Computed values

We ran HSE06 ΔSCF on r2SCAN+rVV10 geometries on a surface Hf atom (bonded to 6 O, and to N of the adsorbate; 1.8 Å below the adsorbate-free surface's top heavy atom) beside the adsorbed product of the step O-Hf(NMe2)3* → O-HfH(NMe2)2* + MeN=CH2 (earlier: Hf(NMe2)4 binds at O-H and loses NMe2 as HNMe2) on OH-terminated m-HfO$_2$($\bar{1}$11) (terminal OH: 2.3 nm⁻², bridging OH: 2.3 nm⁻²) (coverage 0.76 per nm²) (remark: its lab check passed, but had no case like this; the product may have lower forms; less sure for a transition metal in a compound) and found that its core-level Hf 4f7/2 binding-energy shift (relative to the substrate's own line) is 0.03 eV.